DFT results

optB88-vdW run on γ-indium(II) selenide in R3m, #160, sheet, 1 layer thick finished: average electron effective mass = 0.18 m0